GeSi2N4 [P6_3/m] by HSE06 -> computed VBM–CBM gap 5.01 eV
Ga2CuIr [Cmme], (221) face by r²SCAN -> surface energy γ 1.36 J m-2
Ta17Se4S3 [P4mm] by r²SCAN -> area-averaged γ of the equilibrium crystal shape (ECS) 0.60 J m-2, largest {hkl} Wulff area fraction 75 %, Wulff shape flatness 6.27, elongation of the equilibrium crystal shape 1, equilibrium crystal shape (ECS) sphericity Ψ 0.56, formation energy of a 5 nm nanoparticle -0.297 eV/atom
WSn3O6 [C2/c] by PBEsol -> net spin moment 0.00 μB per atom
Sn2GeO6 [P321] by the study of doping limits (r2SCAN+rVV10, against HSE06's band edges) -> E_CBM − E_pin for n-type doping -2.03 eV, p-type dopability limit above the valence band edge 1.33 eV
Ta6KSe8 [P-3] by r²SCAN -> ΔHf -0.89 eV/atom
Os4Ac3Ge13 [I-4m2], (101) face by r²SCAN -> surface energy γ 0.88 J m-2
InRa2Sb2F [P4_2/mcm] by r2SCAN+rVV10 -> signed distance to the hull of all other phases (positive above) -21 meV atom⁻¹